bare, unpassivated (-111) surface of the monoclinic polymorph of ZrO₂, surface Zr atom (bonded to 6 O, and to O of the adsorbate; 1.4 Å below the adsorbate-free surface's top heavy atom; one of 2 alike) beside reacted EtCOOH (split into C3H5O2 (on Zr) and H (on O)), coverage 0.75 × 10¹⁴ cm⁻² | PBEsol ΔSCF on r²SCAN+rVV10 geometries (remark: its lab check passed, but had no case like this; other products may be lower; less sure for a transition metal in a compound) | core-level Zr 3d5/2 binding-energy shift (relative to the substrate's own line): -0.04 eV